Task: estimate the r²SCAN result for orthorhombic Tb2MnSbO7 (Imma) (remark: 4f levels left out).
Answer: theoretical gap between filled and empty bands at the mesh's k-points, which can be wider than the band gap (0 if under 0.1 eV) 0.00 eV

Q: What does PBE+U give for orthorhombic SrV3O7 (Pmmn)?
A: The theoretical gap between filled and empty bands at the mesh's k-points, which can be wider than the band gap (0 if under 0.1 eV) is 2.45 eV.

Task: estimate the PBE+U result for orthorhombic CsK2Fe2O4 (Cmcm).
Answer: theoretical gap between filled and empty bands at the mesh's k-points, which can be wider than the band gap (0 if under 0.1 eV) 0.99 eV

Q: What does GGA-PBE give for hexagonal LaNiAs (P63/mmc)?
A: The theoretical gap between filled and empty bands at the mesh's k-points, which can be wider than the band gap (0 if under 0.1 eV) is 0.00 eV.